First-principles data

Crystal & Case & Functional & Remark & Result \\
\hline
Al(CH3)2 adsorbed on Al-terminated RuAl(100) precovered with 2.5 acac per nm² & 1.61 nm² cell, acac: acetylacetonate & optB88-vdW//rev-vdW-DF2 & the same calculation in rev-vdW-DF2 missed its lab check on clean surfaces & formation energy, ΔE_form, using solid Al, CH4 gas and H2 gas as references 0.34 eV \\
CH3CH2O adsorbate on Rh(111) precovered with ethylcyclopentadienyl at an areal density of 1.9 nm⁻² & supercell area of 1.57 nm² & rev-vdW-DF2 & this method missed its lab check on clean surfaces & formation energy relative to CH4(g), H2O(g) and H2(g) 1.42 eV \\